First-principles data

| compound | space group | case | method | result |
|---|---|---|---|---|
| Li$_{2}$CoSnO$_{4}$ | P2/m, #10 | - | r2SCAN+U | volume 9.9 Å³/atom |
| Mn$_{2}$CrF$_{6}$ | P2$_{1}$, #4 | temperature: 800 | PET-OMat | mean linear thermal expansion from 300 K to 800 K in dynamics under a universal potential 12.7 10⁻⁶/K |